First-principles data

compound	space group	system	method	calculated smallest direct gap [eV]	expt.
tetragonal sodium beryllium phosphide (NaBeP)	P4/nmm	(100) facet, 7.5 Å film	N12-SX	1.968	-
tetragonal ordered Ga<sub>0.2</sub>Al<sub>0.8</sub>Sb(100) slab	I-4m2	4.4 Å film	HSE	1.989	Ga0.2Al0.8Sb (alloy, F-43m): band gap = 1.49 eV (300 K, cast ingot, p-type 8.6e17 to 2.8e18 cm-3, optical)